Calculated properties

According to r2SCAN+rVV10, a surface Al atom (bonded to 5 O; 1.3 Å below the adsorbate-free surface's top heavy atom) beside the adsorbed product of the step OH* + MeSO3H → O3SMe* + H2O on hydroxylated α-Al2O3 (0001) facet with bridge-bonded OH at a surface concentration of 15.3/nm² (adsorption density 0.73 nm⁻²) (remark: the product may have lower forms) has a d_min(Al–O) of 1.81 Å and a longest Al–O bond length of 1.89 Å.